Task: estimate the r²SCAN result for HfAuIn in F-43m.
Answer: crystal density 12.25 g/cm³ and cohesive energy Ec 4.58 eV atom⁻¹

Task: estimate the r²SCAN+rVV10 result for RaBa2Br6 in I4/mmm.
Answer: ΔHf -2.52 eV atom⁻¹

Task: estimate the r²SCAN with independent particles and HSE06's gap, at long wavelengths result for lithium triborate (LiB3O5) in Pna2_1 (gap: HSE06, wavelength: 589, thickness: 500).
Answer: independent-particle refractive index in the long-wavelength limit 1.65 and independent-particle birefringence Δn in the long-wavelength limit 0.005
Experimentally, LiB3O5 (orthorhombic, Pna21) has a refractive index of 1.605 (single crystal, at 1064 nm, greatest principal value) and a size of the birefringence of 0.046 (single crystal, at 532 nm).

Task: estimate the r²SCAN result for Na2LiRu2P2 in I4/mmm.
Answer: V/N 19.1 Å3/atom

Q: What does r²SCAN+U give for CsMnF4 in P4/mmm?
A: The magnetic moment per atom is 0.00 μB per atom.

Q: What does r²SCAN give for Co18In in R-3?
A: The ΔHf is 0.06 eV atom⁻¹.

Task: estimate the r²SCAN result for TiW2 in I4/mmm.
Answer: magnetic moment per atom 0.00 μB per atom

Task: estimate the r²SCAN result for Ce3Ni7Al13Ge6 in R3m (remark: the magnetic order is undecided).
Answer: magnetic moment per atom 0.04 μB per atom